Calculated properties

γ-FeO(OH) (No. 36) | r2SCAN + SOC | orbital moments (spins along a, Fe) 0.017 μB | orbital moments (spins along [0 1 0.70], Fe) 0.016 μB
amorphous Sb38S62 | r2SCAN+rVV10 | mean coordination 2.395
Ba2AlH7 (No. 15) | DFT-r2SCAN | electron polaron mass 2.9 m_e | hole polaron mass 4.5 m_e
Y3Pt7Au2 (No. 166) | DFT-r2SCAN | field gradient Vzz (Au) -24.2 ×10²¹ V/m² | field gradient's asymmetry (Au) 0.00 | quadrupole coupling size (Au) 320 MHz | highest NQR line (Au) 160 MHz
Rb3K2UO6 (C2/m) | DFT-r2SCAN | electron mass (at 3° from a) 18 m_e
Cd3SiO5 (No. 129), native cadmium interstitial (Cd_{i}), in the growth that favours it most | r2SCAN with HSE06 band edges (remark: further charges may be stable) | formation energy with Fermi level at valence band top (charge +2) -1.97 eV | formation energy with Fermi level at valence band top (charge +1) 0.48 eV | formation energy with Fermi level at valence band top (charge 0) 2.98 eV
wolframite InNbO4, native niobium interstitial (Nb_{i}) | r2SCAN with HSE06 band edges | zero phonon line (hole capture at charge +4) 2.88 eV | relaxation energy (hole capture at charge +4) 1.16 eV | mean phonon energy (hole capture at charge +4) 63 meV | lower bound on the Huang Rhys factor (hole capture at charge +4) 18.4 | classical barrier to nonradiative capture (hole capture at charge +4) 0.64 eV | emission peak if radiative (hole capture at charge +4) 1.72 eV
orthorhombic BiVO4(001) with an orthorhombic SrCaGe(101) overlayer | r2SCAN+rVV10 with HSE06 band edges (remark: this method missed its lab check) | conduction offset (film less substrate) 0.41 eV
La2Mg4IrPd (No. 38) | DFT-r2SCAN | field gradient Vzz (Ir) -26.6 ×10²¹ V/m² | field gradient's asymmetry (Ir) 0.98 | quadrupole coupling size (Ir) 525 MHz | highest NQR line (Ir) 302 MHz
LiNbO3-type ZnSnO3 (No. 161), chlorine atom occupying an oxygen lattice site (Cl_{O}), in the growth that favours it most | r2SCAN with HSE06 band edges (remark: further charges may be stable) | formation energy with Fermi level in mid gap 0.82 eV
CdZn3Se4 (Amm2), Gd on Cd's site, in the growth that favours it most | r2SCAN+rVV10 with HSE06 band edges | formation energy with Fermi level at valence band top (charge +1) 0.18 eV | formation energy with Fermi level at valence band top (charge 0) 2.19 eV
ZrP2S6 (P42/m), electrons | HSE06 + SOC | highest power factor over relaxation time (with a coefficient of at least 100 microvolt per K, 300 K) 3.5 ×10¹⁰ W/(m K² s)